First-principles data

Task: estimate the r2SCAN+rVV10 result for the reaction Br* + H* → HBr(g) (recombinative desorption) at an atom of a step's edge and a top atom bonded to it (Si-Br and C-H) on bilayer-stepped 4H-SiC(000-1), otherwise H-saturated (2.62 nm² cell) (remark: the saddle may be that of another motion).
Answer: d(Br–H) at the TS (bond formed) 1.42 Å, d(C–H) at the TS (bond cleaved) 3.89 Å, d(Si–Br) at the TS (bond cleaved) 3.18 Å and lower bound on ν‡ (imaginary mode, absolute value) 164 cm^-1

Task: estimate the r2SCAN+rVV10 result for the etch step HBr(g) → Br (on 1 Ti) + H (on 1 O) (HBr splitting its H-Br bond, starting over Ti and O) on fluorinated anatase TiO2(001), with 4.7 terminal F per nm² (1.28 nm² cell) (remark: the saddle covers only a later part of the step).
Answer: r(Br-H) at the TS, bond broken 1.50 Å and lower bound on the imaginary-mode wavenumber of the transition state 276 cm^-1